Simulation summary

Al7BN8 [Cm, no. 8], chromium substitutional on boron (Cr_B), ordered alloy / DFT-HSE06 / distance from the Cr atom to its nearest neighbour, N (charge +1): 1.87 Å / displacement of the Cr atom from the lattice site (charge +1): 0.10 Å / distance from the Cr atom to its nearest neighbour, N (charge 0): 1.97 Å / displacement of the Cr atom from the lattice site (charge 0): 0.17 Å / distance from the Cr atom to its nearest neighbour, N (charge -1): 2.04 Å / displacement of the Cr atom from the lattice site (charge -1): 0.16 Å